Calculated properties

In6Sn (R-3, #148)
functional: HSE06
average DOS within approximately ±0.2 eV of the Fermi level: 0.400 states/eV per atom